{"formula": "GaN", "case": "pair made of Ga-site Cd and Ga-site Mg, charge -1, spin 1/2, about Cs symmetry, nucleus: Cd with 4 N at 2.14 to 2.25 Å, part of the defect, 2.25 Å from the atom with the most spin", "xc": "HSE06", "remark": "the isotropic part lacks core polarization", "¹¹¹Cd isotropic hyperfine coupling constant [MHz]": 388, "axial hyperfine parameter b of ¹¹¹Cd (defined by A∥ = a + 2b) [MHz]": -51.9}